Crystal & System & Theory & Remark & Result \\
\hline
amorphous Si$_{3}$N$_{4}$ with surface densities of 4.3 NH$_{2}$ and 4.3 NH per nm² & reaction [C5HF6O2]* + RuO4 → [C5HF6O2]O2RuO2* at a full inhibitor layer of hexafluoroacetylacetone (enol) (bound by Hhfac + NH2* → C5HO2F6* + NH3; 1.7 per nm²), cell footprint 1.16 nm² & optB88-vdW//r2SCAN+rVV10 & not checked against measurements; its edge-sharing tetrahedra may be unusually reactive; one patch of a glass that a learned potential made; the slab has a lower form & apparent activation energy relative to the separated reactants -0.03 eV; surface reaction barrier starting from the adsorbed state 0.54 eV \\
initially bare a-Al$_{2}$O$_{3}$ with 7.2 HF adsorbed per nm² & simulation cell with a 1.11 nm² cross-section parallel to the surface & r2SCAN+rVV10 & a rebuilt layer, which a real surface needn't reach; from a provisional projection; one patch of a glass that a learned potential made & avg. ICOHP (Al–O back bonds, intact), before modification, surface Al binding 1 added F -6.15 eV; mean ICOHP per intact Al–O back bond in the modified surface, surface Al carrying 1 added F -5.73 eV \\
aqueous cleavage of the Si-N bond of Si(OH)2-NH in the ring Si(OH)2NH(SiH2NH)2 (a cluster model of silicon nitride) by HF with H3O⁺ & extra explicit H2O: 3, etchant: 1 mol/L, preassociated, mechanism: associative & ωB97M-V/SMD//B3LYP-D4 & this method missed its lab check; no saddle was found, so a constrained structure stands in for it & relative Gibbs energy of TS3 (Si-N scission, 25 °C, separated reactants = 0) -23.7 kJ/mol \\
H/Si(111) at a coverage of one H on every top-layer Si atom & etch step (*Si)SiCl3 + H2O(g) → *SiH + SiCl3(OH)(g) (H2O breaking the last Si-Si back bond), computational cell spanning 1.15 nm² in the surface plane & r2SCAN+rVV10 & its k-points omit Γ, so the gap may be too wide & position of the slab's lowest empty electronic level after the step and loss of any gaseous product (vacuum level set to zero) -3.62 eV \\
baddeleyite-type hafnium oxide & missing hafnium atom (VHf), charge +1, spin 1/2, about C1 symmetry, nucleus: O with 3 Hf at 2.10 to 2.22 Å and 1 O at 2.19 Å, with the most spin & HSE06 & a lower, rearranged state exists; the state is in doubt & ¹⁷O A$_{iso}$ -39.0 MHz; anisotropic ¹⁷O hyperfine coupling constant b (A∥ = a + 2b) -106 MHz; ¹⁷O C$_{Q}$ -10.9 MHz; asymmetry parameter η 0.09; integrated spin magnetization in the atom's Voronoi volume 0.671 electrons; site-projected net spin of s character (PAW sphere) 0.010 electrons \\
isolated neutral C–Hf diatomic system & lowest electronic state found, head-on collision, vs. center-of-mass energy & scalar-relativistic LDA & not checked against measurements; lacks spin-orbit coupling, which matters here & distance of closest approach at 1 eV 1.336 Å; distance of closest approach at 3 eV 1.291 Å; distance of closest approach at 10 eV 1.187 Å; distance of closest approach at 30 eV 1.035 Å; distance of closest approach at 100 eV 0.828 Å \\
O2 on Te's site in free-standing monolayer 2H-MoTe2 & - & rev-vdW-DF2 & such values missed their lab check & ε(+1/0) − E$_{v}$ -0.22 eV; E$_{c}$ − ε(+1/0) 1.32 eV; vacuum-aligned ε(+1/0) -5.30 eV; ε(0/−1) − E$_{v}$ 1.26 eV; E$_{c}$ − ε(0/−1) -0.15 eV; vacuum-aligned ε(0/-1) -3.82 eV \\
surface reaction CH3CH2C(O)CHCCHC* + O* ⟶ CH3CH2C(O)CHCCC* + OH* on the Ir(211) slab & - & harmonic transition-state theory on RPBE//rev-vdW-DF2 & - & log10 of the forward rate constant in s⁻¹ at 200 °C, per site at unit coverages -5.6; log10 of the forward rate constant in s⁻¹ at 300 °C, per site at unit coverages -2.1; log10 of the forward rate constant in s⁻¹ at 400 °C, per site at unit coverages 0.3; 300 °C reverse rate constant per site at unit coverages, log10(k/s⁻¹) -0.5 \\
ZrO$_{2}$ in the tetragonal P42/nmc structure with Gd replacing 18.8% of the cations, charge-balanced by vacancies on 4.69% of the O sites & zero stress, one Zr$_{26}$Gd$_{6}$O$_{61}$ special quasirandom structure (SQS) & r2SCAN+rVV10 & not checked against measurements; the tetragonal cell is distorted, and is tetragonal only on average; nearer to cubic than to tetragonal & mean electronic dielectric constant 4.91 \\
clean molybdenum (110) surface & inhibitor layer of 1-octanethiol (bound by OctSH → C8H17S* + ½ H2), cell footprint 1.54 nm² & optB88-vdW//r2SCAN+rVV10 & r2SCAN+rVV10 missed its lab check on layers' densities and losses & saturation density of molecules, until sites are exhausted or further molecules bind over 2.0 eV more weakly than the first 5.9 molecules per nm² \\
Ti-for-Ta substitution in amorphous Cu$_{50}$Ta$_{50}$ & averaged over the different sites & r2SCAN & a learned potential made the glass & Bader partial charge of titanium 1.18 e; V$_{B}$(Ti) 10.9 Å^3; m_Ti 0.1 Bohr magnetons; shortest interatomic distance from Ti 2.50 Å \\
bond scission of adsorbed CH$_{3}$C(CH$_{3}$)O that gives CH$_{3}$CCH$_{3}$* and O* on tungsten (110) & - & optB88-vdW//rev-vdW-DF2 & not checked against measurements & Δ$_{r}$E for separately adsorbed species -1.11 eV \\
dissociative electron attachment to gas-phase CF$_{2}$BrI yielding CFBrI⁻ + F & - & B2GP-PLYP-D3(BJ)//ωB97X-D3(BJ) & not checked against measurements & thermochemical onset at 0 K 2.33 eV \\
CH adsorbed on C-precovered Rh(111) with 4.0 C atoms per nm² & 1.01 nm² of surface per periodic cell & rev-vdW-DF2 & this method missed its lab check on clean surfaces & formation energy relative to CH$_{4}$(g) and H$_{2}$(g) 0.89 eV; coverage-induced change in adsorption energy from the clean surface (positive if weaker) 0.30 eV \\
wurtzite-type Al$_{0.75}$Sc$_{0.25}$N with gallium substituted on 8.33% of the cation sites & (0001) thin film, +1% epitaxial strain, one Al$_{32}$Sc$_{12}$Ga$_{4}$N$_{48}$ SQS supercell, lowest unconstrained path found for ferroelectric switching of 48 f.u. & r2SCAN+rVV10 & not checked against measurements & switching barrier E$_{b}$ 71.0 meV per formula unit \\
In-Ga-Zn oxide (amorphous, 1:3:2 metal atomic ratio) & Ga atom (bonded to 4 O; 2.72 Å from the defect) at interstitial H (charge -1; as H on metal; nearest metals In at 1.8 Å, Ga at 2.7 Å, Ga at 2.7 Å, Zn at 2.8 Å and Zn at 2.9 Å) & HSE06 on r2SCAN geometries & such values missed their lab check; a learned potential made the glass; usually not the lowest form at this charge & ⁷¹Ga quadrupolar coupling constant C_Q -19.4 MHz \\